DFT results

compound & space group & case & method & remark & closest tantalum–tellurium distance, charge state 0 [angstrom] & closest tantalum–tellurium distance, charge state -1 [angstrom] \\
\hline
Mg3CdTe4 (magnesium cadmium telluride) & P-43m, no. 215 & Ta_i, an ordered alloy & r2SCAN+rVV10 & this charge state isn't settled & 2.83 & 2.80 \\